Relaxed structures from a DFT study of these cases:
- an O vacancy with added F near the interface of amorphous Al2O3 on amorphous SiO2
- an O vacancy near the interface of amorphous Al2O3 on amorphous SiO2

They can include metastable forms and reference structures, such as a clean host or a free molecule. Learned potentials proposed many of the starting structures, and made any amorphous part.

A periodic cell (Al52FO147Si35, charge +1), relaxed in r2SCAN:
235
Lattice="11 0 0 0 11 0 0 0 24.3453" pbc="T T T"
Al 2.387 8.394 0.033
Al 5.36 0.992 0.125
Al 2.508 2.901 0.137
O 2.876 6.332 0.185
Si 7.135 7.407 0.234
O 4.193 8.693 0.348
O 1.056 1.944 0.372
Si 8.913 5.146 0.408
O 4.082 2.153 0.509
Al 6.011 4.804 0.573
O 2.376 10.28 0.598
Al 0.875 0.206 0.754
Al 10.53 2.803 0.846
O 7.664 4.342 1.141
O 9.46 1.528 1.185
O 6.077 6.534 1.166
Al 9.86 7.752 1.212
O 8.101 8.3 1.237
O 9.558 6.03 1.649
Al 3.836 10.002 1.598
O 5.142 0.18 1.733
O 1.865 7.979 1.687
O 2.646 3.702 1.767
Al 2.39 6.299 1.918
O 5.448 4.103 2.074
Al 4.181 2.943 2.175
O 10.93 3.542 2.404
O 0.619 10.854 2.507
Al 8.515 1.258 2.565
O 10.52 8.518 2.589
Al 7.422 9.085 2.813
O 7.502 10.828 2.777
Al 5.446 6.765 2.896
Al 1.26 9.181 2.857
Al 7.142 4.1 2.99
Al 10.33 5.141 2.997
O 1.214 5.533 2.982
O 5.816 8.451 2.957
O 7.093 2.264 3.101
Al 5.934 0.852 3.248
Al 1.529 3.671 3.197
O 3.701 6.424 3.159
O 3.071 9.857 3.174
O 4.423 1.982 3.631
O 8.767 4.369 3.703
Al 0.322 0.864 3.919
O 1.661 1.983 3.903
O 6.377 5.609 3.926
O 9.6 1.344 3.977
O 8.396 8.391 4.085
O 10.17 6.263 4.335
Al 10.2 7.992 4.317
O 2.775 4.052 4.445
O 0.972 8.562 4.508
Al 3.023 5.75 4.736
Al 3.867 10.277 4.672
O 5.553 10.814 4.668
Al 3.169 2.327 4.989
Al 9.128 5.187 5.346
Al 9.405 2.367 5.41
O 10.878 3.301 5.42
O 0.248 10.895 5.467
O 3.008 0.526 5.608
O 3.564 8.802 5.624
Al 6.214 5.945 5.746
O 4.395 5.713 5.801
Al 7.883 8.215 5.785
O 8.004 6.391 6.013
Al 1.875 8.333 5.952
O 8.383 3.647 6.088
O 1.98 6.588 6.087
O 7.978 10.033 6.117
Al 6.504 0.026 6.201
O 6.107 7.73 6.18
O 9.841 8.337 6.195
Al 9.698 10.424 6.442
Al 1.603 0.148 6.584
O 6.541 1.669 6.567
O 3.538 2.956 6.709
O 10.3 5.472 6.739
O 9.491 1.23 6.752
Al 4.732 8.534 6.9
Al 10.985 3.917 7.024
O 6.089 4.606 7.027
Al 7.08 3.163 7.127
Al 4.324 4.567 7.246
O 5.604 10.011 7.264
O 1.691 9.506 7.353
Al 9.814 6.93 7.582
O 1.271 1.444 7.717
O 1.55 4.234 7.689
Al 1.834 5.952 7.779
Al 2.51 2.802 8.25
O 10.118 10.47 8.199
Al 10.509 1.3 8.333
O 3.532 5.908 8.312
O 10.145 3.101 8.392
O 0.465 6.957 8.454
O 8.766 8.109 8.549
O 4.012 8.771 8.546
O 8.671 5.684 8.725
O 7.332 3.262 8.944
O 4.237 3.67 9.012
Al 2.433 9.389 9.009
Al 5.7 9.65 9.003
Al 8.918 9.714 9.228
Al 8.941 4.036 9.268
O 7.318 10.42 9.34
Al 7.701 6.982 9.37
O 5.053 0.163 9.734
O 6.224 7.946 9.655
Al 5.828 3.668 9.837
O 1.934 2.713 9.951
O 2.429 10.85 9.985
Al 3.719 5.338 10.095
O 10.826 1.004 10.196
O 1.782 5.433 10.181
Al 0.732 6.861 10.21
O 1.907 8.21 10.306
O 5.663 5.322 10.389
Al 6.669 0.675 10.533
Al 1.579 1.224 10.823
O 9.66 4.169 10.863
O 9.476 9.844 10.869
O 8.297 1.243 10.967
O 7.838 6.755 11.131
O 4.001 6.854 11.128
Al 4.021 10.831 11.123
Si 9.645 0.401 11.227
O 5.943 2.474 11.156
Al 5.834 6.995 11.219
O 10.413 7.222 11.243
Al 1.555 3.947 11.284
Si 2.934 7.978 11.627
O 3.324 4.144 11.727
O 3.717 9.307 11.879
O 5.809 10.948 11.957
O 3.07 0.962 12.095
Si 9.074 7.222 12.053
O 0.934 2.367 12.198
Si 9.125 4.173 12.347
O 7.543 4.081 12.428
O 0.839 4.962 12.564
O 10.182 0.616 12.74
Si 6.384 2.999 12.678
O 1.994 7.366 12.77
O 6.069 7.768 12.781
F 9.285 5.74 12.989
O 8.632 8.192 13.223
Si 10.808 1.991 13.337
Si 3.655 4.018 13.334
O 9.754 3.209 13.417
O 5.263 3.892 13.415
Si 6.092 0.254 13.521
O 6.837 1.714 13.552
Si 1.576 5.983 13.556
Si 3.227 1.078 13.733
Si 7.093 8.415 13.832
O 3.086 2.663 14.038
O 2.973 5.285 14.083
O 6.934 10.025 14.104
O 4.648 0.475 14.208
O 2.111 0.185 14.468
O 0.546 6.425 14.7
O 0.167 1.756 14.876
O 7.051 7.723 15.277
Si 1.055 0.627 15.625
Si 10.934 6.534 16.186
O 0.203 10.387 16.154
O 9.741 5.456 16.415
O 10.311 8.008 16.435
O 1.841 1.296 16.835
Si 6.851 7.851 16.88
O 1.133 6.262 17.214
O 5.373 7.305 17.22
Si 10.663 9.346 17.273
O 7.074 9.43 17.307
O 8.142 1.19 17.61
O 7.77 6.734 17.596
O 1.704 3.737 17.651
Si 8.818 5.522 17.765
O 3.185 8.333 17.913
O 8.181 4.016 17.961
Si 1.869 2.221 18.143
O 9.425 9.975 18.071
Si 7.948 10.597 18.093
Si 1.854 5.238 18.22
O 3.408 5.693 18.233
Si 4.197 7.118 18.281
O 0.704 8.981 18.433
Si 7.996 2.522 18.603
O 3.298 2.011 18.874
O 9.761 6.065 18.969
Si 2.194 9 18.996
O 0.74 1.725 19.218
O 6.509 2.287 19.237
O 2.61 10.517 19.257
O 7.272 10.77 19.566
O 1.121 5.248 19.672
O 4.706 7.257 19.829
Si 3.322 0.783 19.937
O 9.044 2.426 19.859
O 4.824 0.394 20.241
Si 6.322 0.954 20.166
Si 10.682 5.737 20.266
O 2.329 8.11 20.343
Si 0.79 1.385 20.824
O 9.742 4.697 21.06
Si 3.66 7.512 21.053
O 2.377 1.218 21.204
Si 9.576 3.131 21.235
O 10.973 0.082 21.288
O 10.998 6.838 21.368
O 0.06 2.589 21.61
O 6.621 1.347 21.674
O 3.369 6.183 21.909
O 4.304 8.618 22.04
O 9.901 8.96 22.141
O 8.549 2.857 22.449
Si 10.102 10.501 22.544
Si 0.013 7.864 22.602
O 8.682 0.241 22.727
Si 7.716 1.522 22.831
O 1.52 8.362 22.91
O 2.493 4.056 23.241
Si 3.431 5.353 23.291
Si 5.056 9.14 23.337
O 5.125 10.713 23.364
O 6.472 8.359 23.498
O 4.962 4.9 23.597
O 8.014 6.22 23.873
O 10.506 7.33 24.045
O 10.827 10.498 23.972
O 6.888 1.73 24.201
O 10.026 4.168 24.22

A periodic cell (Al52FO147Si35, net moment 1 μB), relaxed in r2SCAN:
235
Lattice="11 0 0 0 11 0 0 0 24.3453" pbc="T T T"
Al 2.447 8.441 0.064
Al 5.359 0.952 0.171
Al 2.552 2.916 0.154
O 2.918 6.271 0.199
Si 7.186 7.38 0.201
O 4.268 8.596 0.306
O 1.122 1.936 0.411
Si 8.961 5.121 0.413
O 4.103 2.143 0.541
Al 6.052 4.78 0.568
O 2.549 10.228 0.685
Al 1.066 0.184 0.786
Al 10.576 2.781 0.863
O 7.704 4.322 1.133
O 9.443 1.558 1.167
O 6.139 6.513 1.155
Al 9.893 7.742 1.23
O 8.132 8.301 1.197
O 9.592 6.017 1.651
O 1.914 7.952 1.692
Al 4.083 9.771 1.746
O 5.18 0.163 1.773
O 2.678 3.736 1.775
Al 2.419 6.262 1.915
O 5.479 4.09 2.063
Al 4.201 2.948 2.201
O 10.965 3.545 2.411
O 0.71 10.847 2.516
Al 8.529 1.273 2.563
O 10.565 8.529 2.584
O 5.714 8.557 2.7
Al 7.406 9.111 2.743
O 7.525 10.841 2.777
Al 5.459 6.803 2.872
Al 1.333 9.163 2.879
Al 7.155 4.106 2.993
Al 10.349 5.136 3.017
O 1.239 5.537 3.016
O 7.112 2.269 3.128
Al 1.558 3.68 3.219
O 3.729 6.437 3.155
O 3.135 9.779 3.24
Al 5.945 0.861 3.285
O 4.452 1.996 3.656
O 8.779 4.37 3.7
Al 0.362 0.857 3.92
O 9.644 1.351 3.945
O 1.692 1.995 3.912
O 6.388 5.638 3.888
O 8.364 8.352 3.986
O 10.158 6.272 4.331
Al 10.21 8.003 4.305
O 2.829 4.066 4.439
O 0.992 8.549 4.515
Al 3.019 5.777 4.74
O 5.557 10.797 4.676
Al 3.882 10.235 4.76
Al 3.189 2.329 5.008
Al 9.11 5.198 5.349
Al 9.423 2.363 5.386
O 10.889 3.309 5.407
O 0.268 10.892 5.455
O 3.017 0.525 5.633
Al 6.204 5.983 5.721
Al 7.87 8.232 5.699
O 3.558 8.771 5.703
O 4.374 5.807 5.836
O 6.077 7.818 5.757
O 7.99 6.41 6.029
Al 1.867 8.323 5.983
O 7.989 10.047 6.03
O 8.384 3.628 6.07
O 1.936 6.569 6.073
O 9.818 8.37 6.134
Al 6.506 10.982 6.22
Al 9.7 10.396 6.421
Al 1.599 0.146 6.598
O 6.527 1.623 6.6
O 9.502 1.217 6.715
O 3.505 2.978 6.711
O 10.278 5.473 6.73
O 6.049 4.538 6.893
Al 4.812 8.368 6.905
Al 10.945 3.91 7.023
Al 7.065 3.139 7.102
Al 4.309 4.595 7.247
O 5.648 9.894 7.247
O 1.642 9.508 7.364
Al 9.72 6.893 7.622
O 1.248 1.443 7.723
O 1.501 4.228 7.702
Al 1.775 5.948 7.761
O 10.066 10.461 8.19
Al 10.471 1.286 8.318
Al 2.484 2.815 8.253
O 3.464 5.908 8.317
O 10.095 3.088 8.379
O 0.421 6.967 8.435
O 8.652 8.119 8.494
O 3.982 8.776 8.535
O 8.69 5.715 8.735
O 7.293 3.309 8.923
O 4.21 3.684 8.998
Al 2.411 9.378 9.003
Al 5.641 9.671 9.005
Al 7.431 6.972 9.17
Al 8.831 9.706 9.197
Al 8.914 4.064 9.257
O 7.274 10.509 9.273
O 4.992 0.197 9.714
Al 5.793 3.701 9.829
O 6.16 8.14 9.863
O 1.9 2.716 9.952
O 2.383 10.842 9.986
Al 3.672 5.367 10.101
O 10.781 0.999 10.187
O 1.73 5.441 10.199
Al 0.681 6.87 10.186
O 1.862 8.213 10.312
O 5.587 5.344 10.402
Al 6.624 0.701 10.499
Al 1.534 1.222 10.808
O 9.394 9.85 10.843
O 9.636 4.14 10.857
O 8.248 1.264 10.975
O 7.748 6.73 11.033
O 5.901 2.488 11.137
Al 3.977 10.827 11.108
Si 9.586 0.401 11.207
O 3.947 6.865 11.16
O 10.354 7.224 11.201
Al 1.509 3.95 11.283
Al 5.799 7.03 11.253
Si 2.879 7.989 11.64
O 3.277 4.142 11.73
Si 8.974 7.223 11.936
O 3.646 9.326 11.912
O 5.772 10.947 11.929
O 3.038 0.975 12.083
O 0.891 2.36 12.193
Si 9.087 4.177 12.334
O 7.505 4.074 12.421
O 0.8 4.95 12.584
O 10.13 0.611 12.724
Si 6.347 2.993 12.661
O 1.937 7.375 12.787
F 9.228 5.748 12.935
O 6.008 7.699 12.866
O 8.573 8.185 13.139
Si 10.756 1.987 13.319
Si 3.617 4.016 13.329
O 9.712 3.214 13.414
O 5.225 3.876 13.413
Si 6.056 0.242 13.492
O 6.798 1.704 13.534
Si 1.541 5.981 13.557
Si 3.197 1.08 13.716
Si 7.076 8.398 13.828
O 3.049 2.661 14.041
O 2.942 5.285 14.085
O 6.888 10.01 14.089
O 4.616 0.471 14.191
O 2.086 0.189 14.465
O 0.527 6.411 14.726
O 0.119 1.744 14.862
O 7.125 7.739 15.297
Si 1.027 0.635 15.611
Si 10.927 6.535 16.207
O 0.194 10.388 16.16
O 9.736 5.46 16.461
O 10.307 8.01 16.466
O 1.804 1.312 16.828
Si 6.873 7.863 16.886
O 1.125 6.276 17.242
O 5.385 7.317 17.2
O 7.085 9.443 17.321
Si 10.671 9.354 17.287
O 8.156 1.206 17.648
O 7.771 6.75 17.643
O 1.713 3.748 17.663
Si 8.819 5.538 17.81
O 3.201 8.346 17.912
O 8.179 4.033 18.011
Si 1.869 2.227 18.139
O 9.437 9.985 18.093
Si 7.959 10.604 18.11
Si 1.859 5.249 18.233
O 3.413 5.705 18.225
Si 4.212 7.125 18.267
O 0.723 9.002 18.443
Si 8.013 2.534 18.647
O 3.307 1.999 18.851
O 9.764 6.077 19.015
Si 2.214 9.002 19.005
O 0.751 1.744 19.231
O 6.534 2.294 19.296
O 2.639 10.514 19.286
O 7.276 10.759 19.578
O 1.131 5.252 19.69
O 4.73 7.25 19.812
Si 3.34 0.797 19.943
O 9.07 2.443 19.894
Si 6.351 0.947 20.206
O 4.838 0.43 20.279
Si 10.7 5.748 20.301
O 2.354 8.095 20.339
Si 0.809 1.41 20.837
Si 3.696 7.511 21.047
O 9.763 4.712 21.105
O 2.398 1.25 21.205
O 0.001 0.101 21.296
Si 9.59 3.144 21.278
O 0.03 6.856 21.392
O 0.079 2.603 21.638
O 6.697 1.282 21.711
O 3.421 6.188 21.918
O 4.357 8.639 21.992
O 9.972 8.987 22.199
O 8.555 2.862 22.483
Si 0.075 7.874 22.637
Si 10.189 10.528 22.598
O 8.771 0.261 22.83
Si 7.756 1.509 22.895
O 1.591 8.357 22.932
O 2.559 4.026 23.216
Si 3.483 5.336 23.293
Si 5.111 9.104 23.314
O 6.526 8.306 23.439
O 5.198 10.673 23.391
O 5.022 4.888 23.577
O 8.081 6.196 23.858
O 10.994 10.537 23.981
O 10.568 7.333 24.071
O 6.88 1.719 24.231
O 10.086 4.153 24.229

A periodic cell (Al52FO147Si35, net moment 1 μB), relaxed in r2SCAN:
235
Lattice="11 0 0 0 11 0 0 0 24.3453" pbc="T T T"
Al 2.393 8.426 0.043
Al 5.353 1.011 0.133
Al 2.502 2.922 0.136
O 2.878 6.356 0.195
Si 7.127 7.428 0.241
O 1.05 1.964 0.365
Si 8.898 5.164 0.406
O 4.199 8.713 0.363
O 4.078 2.175 0.506
Al 5.997 4.827 0.58
O 2.392 10.307 0.596
Al 0.886 0.225 0.753
Al 10.518 2.817 0.84
O 7.649 4.357 1.131
O 9.442 1.544 1.172
O 6.069 6.554 1.174
Al 9.844 7.775 1.23
O 8.087 8.324 1.243
O 9.539 6.051 1.643
Al 3.841 10.016 1.617
O 5.137 0.204 1.738
O 1.866 8.011 1.692
O 2.639 3.72 1.76
Al 2.384 6.329 1.928
O 5.436 4.124 2.076
Al 4.17 2.964 2.179
O 10.916 3.548 2.398
O 0.618 10.873 2.499
Al 8.505 1.276 2.56
O 10.511 8.544 2.598
Al 7.406 9.104 2.829
O 7.493 10.846 2.778
O 1.184 5.547 2.937
Al 5.437 6.787 2.913
O 5.792 8.479 2.947
Al 1.256 9.202 2.873
Al 7.133 4.12 2.994
Al 10.319 5.157 2.982
O 7.084 2.283 3.093
Al 1.518 3.695 3.186
O 3.691 6.443 3.175
O 3.066 9.882 3.183
Al 5.925 0.876 3.258
O 4.417 2.006 3.631
O 8.761 4.389 3.683
Al 0.318 0.889 3.913
O 1.66 2.004 3.879
O 6.372 5.625 3.927
O 9.594 1.362 3.963
O 8.375 8.385 4.084
O 10.165 6.274 4.32
Al 10.192 8.003 4.325
O 2.762 4.077 4.427
O 0.977 8.557 4.507
Al 3.865 10.289 4.689
O 5.548 10.847 4.676
Al 3.043 5.76 4.768
Al 3.152 2.345 4.986
Al 9.132 5.191 5.338
Al 9.405 2.369 5.412
O 10.881 3.291 5.425
O 0.241 10.907 5.443
O 2.989 0.538 5.597
O 3.56 8.799 5.611
O 4.413 5.702 5.819
Al 6.225 5.942 5.762
Al 7.889 8.224 5.803
O 8.011 6.393 6.017
Al 1.87 8.333 5.961
O 8.377 3.653 6.058
O 1.995 6.589 6.094
O 7.97 10.05 6.1
Al 6.502 0.048 6.221
O 6.106 7.73 6.165
O 9.843 8.355 6.164
Al 9.693 10.432 6.428
Al 1.586 0.156 6.579
O 6.56 1.685 6.617
O 9.487 1.238 6.748
O 3.524 2.963 6.684
O 10.308 5.468 6.712
Al 4.724 8.522 6.892
Al 10.967 3.908 7.04
O 6.108 4.607 7.043
Al 7.129 3.179 7.175
O 5.581 10.01 7.239
Al 4.34 4.543 7.269
O 1.672 9.516 7.338
Al 9.808 6.899 7.59
O 1.259 1.453 7.701
O 1.539 4.225 7.682
Al 1.833 5.939 7.792
O 10.112 10.465 8.171
Al 10.501 1.302 8.344
Al 2.511 2.8 8.252
O 3.524 5.863 8.328
O 10.124 3.107 8.412
O 0.466 6.963 8.426
O 8.709 8.111 8.444
O 3.972 8.768 8.51
O 8.718 5.687 8.738
O 7.372 3.3 8.979
O 4.244 3.603 8.98
Al 2.407 9.39 9.006
Al 5.685 9.64 8.979
Al 8.905 9.691 9.187
Al 7.675 6.982 9.308
O 7.308 10.404 9.297
Al 8.992 4.058 9.401
O 6.171 7.924 9.555
O 5.047 0.146 9.71
Al 5.828 3.647 9.837
O 1.911 2.718 9.938
O 2.428 10.855 9.97
Al 3.684 5.309 10.127
O 10.836 0.989 10.168
O 1.737 5.432 10.188
Al 0.69 6.863 10.198
O 1.878 8.21 10.293
O 5.591 5.29 10.375
Al 6.679 0.656 10.513
Al 1.582 1.225 10.817
O 9.499 9.798 10.798
O 8.316 1.171 10.961
O 9.777 4.209 10.96
O 7.72 6.766 11.042
O 5.964 2.431 11.123
O 3.976 6.856 11.101
O 10.326 7.221 11.141
Al 4.03 10.819 11.111
Si 9.671 0.335 11.196
Al 5.822 6.977 11.175
Al 1.467 3.943 11.288
Si 2.911 7.97 11.61
O 3.28 4.135 11.7
O 3.683 9.304 11.866
O 5.812 10.915 11.923
Si 9.029 6.938 12.021
O 3.097 0.956 12.088
O 0.951 2.339 12.187
O 7.577 4.095 12.311
Si 9.185 4.336 12.508
Si 6.461 2.999 12.625
O 0.816 4.937 12.632
O 10.3 0.466 12.682
O 6.012 7.76 12.745
O 1.976 7.342 12.75
O 9.626 2.97 13.245
O 8.604 7.994 13.171
Si 10.785 1.907 13.271
O 5.292 3.869 13.336
Si 3.686 3.999 13.29
Si 6.141 0.228 13.478
O 6.868 1.696 13.506
Si 1.605 5.967 13.571
Si 3.279 1.067 13.723
Si 7.104 8.354 13.762
F 9.272 5.264 13.854
O 3.136 2.651 14.028
O 3.023 5.274 14.049
O 7.005 9.988 14.015
O 4.7 0.446 14.188
O 2.175 0.183 14.49
O 0.165 1.715 14.82
O 0.671 6.434 14.782
O 6.992 7.733 15.248
Si 1.075 0.634 15.595
Si 10.988 6.545 16.224
O 0.25 10.383 16.15
O 10.327 8.01 16.445
O 9.837 5.438 16.504
O 1.816 1.343 16.818
Si 6.859 7.86 16.845
O 1.162 6.334 17.305
O 5.398 7.304 17.26
O 7.088 9.441 17.284
Si 10.68 9.359 17.26
O 8.148 1.214 17.607
O 7.806 6.754 17.55
O 1.721 3.78 17.667
Si 8.845 5.548 17.786
O 3.207 8.352 17.93
O 8.191 4.045 17.989
O 9.438 10.004 18.046
Si 1.867 2.253 18.127
Si 7.955 10.611 18.068
Si 1.865 5.268 18.27
O 3.423 5.714 18.311
Si 4.218 7.139 18.312
O 0.705 9.004 18.442
Si 8.007 2.542 18.603
O 3.299 2.023 18.855
O 9.732 6.112 19.03
Si 2.196 9.013 18.996
O 0.744 1.758 19.213
O 6.519 2.305 19.239
O 2.61 10.531 19.263
O 7.273 10.778 19.542
O 1.102 5.236 19.711
Si 3.325 0.803 19.923
O 9.05 2.433 19.866
O 4.721 7.303 19.861
O 4.826 0.416 20.23
Si 6.33 0.963 20.152
Si 10.669 5.747 20.299
O 2.323 8.124 20.347
Si 0.796 1.414 20.814
O 9.721 4.708 21.088
Si 3.654 7.54 21.066
O 2.383 1.244 21.194
Si 9.577 3.139 21.242
O 10.971 0.113 21.277
O 0.008 6.829 21.415
O 0.07 2.613 21.61
O 6.633 1.34 21.664
O 3.365 6.207 21.917
O 4.28 8.648 22.061
O 9.923 8.979 22.127
O 8.558 2.847 22.458
Si 10.112 10.52 22.535
Si 0.021 7.885 22.619
O 8.681 0.233 22.733
Si 7.716 1.517 22.832
O 1.529 8.381 22.92
O 2.487 4.08 23.243
Si 3.425 5.377 23.299
Si 5.052 9.162 23.349
O 5.126 10.733 23.369
O 6.465 8.374 23.498
O 4.957 4.922 23.598
O 8.006 6.245 23.872
O 10.846 10.526 23.958
O 10.503 7.377 24.064
O 6.883 1.736 24.196
O 10.014 4.189 24.219

A periodic cell (Al52FO147Si35, charge -1), relaxed in r2SCAN:
235
Lattice="11 0 0 0 11 0 0 0 24.3453" pbc="T T T"
Al 2.465 8.725 0.061
Al 5.41 0.98 0.172
Al 2.609 2.937 0.165
Si 7.24 7.439 0.162
O 4.281 8.69 0.265
O 1.133 2.007 0.375
Si 8.974 5.192 0.434
O 3.101 6.146 0.354
O 4.172 2.177 0.525
Al 6.05 4.948 0.665
O 2.585 10.396 0.689
Al 1.069 0.28 0.81
Al 10.62 2.872 0.872
O 8.215 8.43 1.086
O 9.517 1.617 1.169
O 7.719 4.406 1.153
O 6.248 6.64 1.16
Al 9.945 7.807 1.201
O 9.631 6.096 1.665
O 2.022 8.061 1.653
O 5.236 0.214 1.778
O 2.715 3.663 1.814
Al 4.278 9.723 1.833
Al 2.569 6.41 1.992
O 5.5 4.129 2.096
Al 4.264 2.949 2.2
O 0.029 3.633 2.421
Al 8.548 1.343 2.534
O 10.654 8.582 2.549
O 0.756 10.921 2.539
O 5.734 8.696 2.63
Al 7.469 9.182 2.615
O 7.573 10.899 2.765
Al 1.419 9.242 2.872
Al 7.147 4.167 3.032
Al 10.395 5.205 3.019
O 1.355 5.62 3.04
O 7.137 2.315 3.151
Al 1.629 3.75 3.228
Al 5.971 0.896 3.308
O 3.784 6.629 3.341
O 3.204 9.815 3.251
Al 5.532 7.102 3.493
O 4.475 2.023 3.682
O 8.812 4.432 3.682
O 8.382 8.304 3.809
Al 0.374 0.926 3.935
O 9.658 1.406 3.917
O 1.692 2.072 3.975
O 6.387 5.564 4.028
Al 10.284 8.045 4.246
O 10.219 6.305 4.368
O 2.883 4.126 4.478
O 1.077 8.571 4.485
O 5.543 10.81 4.669
Al 2.992 5.84 4.801
Al 3.887 10.222 4.817
Al 3.2 2.355 5.021
O 6.027 7.785 5.208
Al 9.104 5.217 5.329
Al 9.366 2.39 5.356
O 10.816 3.348 5.43
O 0.267 10.939 5.438
Al 7.898 8.267 5.513
O 3.015 0.525 5.665
O 3.579 8.729 5.731
Al 6.217 5.977 5.873
O 9.816 8.53 5.942
O 7.948 10.063 5.89
O 8.275 3.631 6.019
O 4.338 5.932 5.957
O 8.012 6.492 6.043
Al 1.875 8.336 5.994
O 1.865 6.584 6.14
Al 6.461 10.919 6.217
Al 9.665 10.39 6.333
Al 1.571 0.159 6.602
O 9.438 1.221 6.666
O 6.439 1.545 6.663
O 3.432 2.996 6.728
O 10.186 5.436 6.787
Al 4.885 8.097 6.848
O 5.961 4.46 6.903
Al 6.999 3.073 7.088
Al 10.868 3.874 7.064
O 5.694 9.685 7.16
Al 4.234 4.604 7.289
O 1.6 9.511 7.361
O 1.17 1.449 7.723
O 1.411 4.217 7.746
Al 9.56 6.753 7.744
Al 1.67 5.939 7.813
O 9.959 10.44 8.131
Al 10.373 1.257 8.288
Al 2.418 2.813 8.266
O 8.498 8.086 8.321
O 9.967 3.07 8.39
O 3.361 5.877 8.367
O 0.267 6.893 8.523
O 3.941 8.751 8.522
Al 6.999 6.999 8.596
O 8.374 5.682 8.686
O 7.202 3.223 8.916
Al 5.556 9.597 8.936
O 4.121 3.641 9.007
Al 2.383 9.345 8.988
Al 8.735 9.627 9.119
O 7.193 10.454 9.215
Al 8.767 4.063 9.261
O 4.932 0.142 9.668
Al 5.71 3.638 9.814
O 6.144 8.064 9.802
O 1.834 2.691 9.96
O 2.325 10.81 9.97
O 10.718 0.949 10.148
Al 3.628 5.349 10.131
O 5.539 5.295 10.335
O 1.674 5.417 10.257
Al 0.626 6.847 10.262
O 1.841 8.165 10.296
Al 6.564 0.637 10.446
Al 1.465 1.182 10.779
O 9.556 4.176 10.833
O 9.325 9.78 10.762
O 8.185 1.197 10.929
Si 9.52 0.326 11.148
O 5.833 2.439 11.129
Al 3.924 10.793 11.077
O 7.693 6.609 11.189
O 3.966 6.838 11.163
Al 5.887 6.964 11.222
Al 1.468 3.908 11.303
O 10.311 7.194 11.284
Si 2.88 7.945 11.619
O 3.243 4.107 11.736
O 3.583 9.312 11.91
O 5.723 10.902 11.895
Si 8.91 7.18 11.99
O 3 0.956 12.051
O 0.829 2.296 12.176
Si 9.024 4.171 12.322
O 7.444 4.036 12.406
Si 6.301 2.946 12.642
O 0.779 4.875 12.641
O 10.067 0.531 12.671
O 1.92 7.311 12.749
O 5.962 7.719 12.846
F 9.226 5.677 13.021
O 8.553 8.171 13.193
Si 10.675 1.912 13.275
Si 3.585 3.978 13.332
O 9.634 3.136 13.35
O 5.186 3.816 13.423
Si 6.009 0.204 13.457
O 6.763 1.658 13.507
Si 1.534 5.943 13.561
Si 3.15 1.05 13.681
Si 7.033 8.382 13.825
O 2.99 2.626 14.03
O 2.938 5.256 14.096
O 6.844 9.996 14.086
O 4.57 0.445 14.158
O 2.038 0.156 14.43
O 0.555 6.416 14.743
O 0.035 1.674 14.823
O 7.071 7.735 15.306
Si 0.991 0.613 15.58
Si 10.971 6.523 16.229
O 0.193 10.367 16.178
O 9.791 5.439 16.489
O 10.34 7.988 16.506
O 1.784 1.325 16.769
Si 6.891 7.855 16.901
O 1.176 6.263 17.257
O 5.423 7.285 17.262
Si 10.695 9.338 17.319
O 7.115 9.436 17.34
O 7.823 6.752 17.633
O 8.207 1.198 17.665
O 1.735 3.73 17.668
Si 8.867 5.543 17.83
O 3.228 8.297 17.931
O 8.23 4.035 18.03
Si 1.889 2.196 18.105
O 9.463 9.962 18.131
Si 7.991 10.597 18.131
Si 1.89 5.224 18.251
O 3.449 5.663 18.26
Si 4.242 7.087 18.315
O 0.763 9.007 18.466
Si 8.067 2.533 18.659
O 3.339 1.952 18.787
O 9.803 6.099 19.037
Si 2.256 8.975 19.024
O 0.789 1.692 19.204
O 6.584 2.304 19.297
O 2.72 10.476 19.293
O 7.31 10.767 19.597
O 1.15 5.221 19.7
Si 3.39 0.788 19.921
O 9.122 2.441 19.905
O 4.751 7.217 19.857
Si 6.403 0.97 20.227
O 4.889 0.467 20.291
Si 10.734 5.746 20.326
O 2.381 8.068 20.356
Si 0.864 1.427 20.824
O 9.764 4.723 21.112
Si 3.729 7.524 21.099
O 2.451 1.258 21.173
O 0.038 0.152 21.339
Si 9.655 3.148 21.285
O 0.111 6.831 21.424
O 0.179 2.672 21.576
O 6.773 1.327 21.718
O 3.479 6.245 22.025
O 4.393 8.722 21.951
O 10.075 8.987 22.18
O 8.687 2.801 22.52
Si 0.175 7.881 22.645
Si 10.239 10.523 22.622
O 8.793 0.195 22.841
Si 7.827 1.484 22.923
O 1.685 8.401 22.92
O 2.658 4.033 23.215
Si 5.155 9.162 23.282
Si 3.594 5.334 23.37
O 6.56 8.353 23.387
O 5.26 10.73 23.357
O 5.146 4.893 23.574
O 8.193 6.287 23.83
O 0.031 10.536 24.014
O 10.695 7.37 24.088
O 10.104 4.227 24.246
O 6.971 1.681 24.264
